r2SCAN predicts that BaCo4Ge6 (I-42m) has a states at the Fermi level per eV per atom of its element (Ba 5d) of 0.20, a states at the Fermi level per eV per atom of its element (Co 3d) of 0.70, a states at the Fermi level per eV per atom of its element (Ge 4s) of 0.018 and a states at the Fermi level per eV per atom of its element (Ge 4p) of 0.20.

r2SCAN gives MnCo$_{2}$Sn$_{3}$ (Cmmm, No. 65) a quadrupole coupling size (Co) of 27.8 MHz and a highest NQR line (Co) of 5.57 MHz.

r2SCAN predicts that ordered CaIn$_{0.75}$Al$_{0.25}$ (P4/mmm, No. 123) (remark: metallic, and in good metals electrons carry most of the heat) has a bulk over shear modulus of 1.66, a longitudinal sound speed of 4.15 km/s, a transverse sound speed of 2.40 km/s, a mean sound speed of 2.66 km/s, a Debye temperature of 262 K and a minimum lattice thermal conductivity of 0.54 W/(m K).

r2SCAN gives Y$_{3}$Zn$_{4}$In$_{2}$ (C2/m, No. 12) an elastic constant (C11) of 136 GPa, an elastic constant (C12) of 48.3 GPa, an elastic constant (C13) of 35.5 GPa, an elastic constant (C22) of 151 GPa, an elastic constant (C23) of 39.6 GPa and an elastic constant (C33) of 129 GPa.